## LaAlTa$_2$O$_8$ (P2/m)
r2SCAN+rVV10 results
directionally averaged hole effective mass (harmonic mean): 2.150 m0

## Ga4BP5 (I-4)
r²SCAN results
directionally averaged hole effective mass (harmonic mean): 0.248 m0

## K3AgBr2 (I4/mmm)
MS0 results
directionally averaged hole effective mass (harmonic mean): 2.695 m0

## Cd$_3$ZnSeTe$_3$ (R3m)
r2SCAN+D3(BJ)-ATM results
directionally averaged hole effective mass (harmonic mean): 0.241 m0

## MgCdO2 (R3m)
r²SCAN results
remark: doubtful
directionally averaged hole effective mass (harmonic mean): 0.814 m0

## Ge4SnSSe4 (R3m)
r²SCAN results
remark: doubtful: it relaxed to a cell whose proportions differ from the given one's by over 8%
directionally averaged hole effective mass (harmonic mean): 0.321 m0

## Cs4GaBr5 (I4)
PBEsol results
remark: doubtful
directionally averaged hole effective mass (harmonic mean): 2.419 m0

## Ge$_3$Si$_7$ (Imm2)
LDA results
remark: doubtful: the gap is so narrow that the bands may be inverted
directionally averaged hole effective mass (harmonic mean): 0.184 m0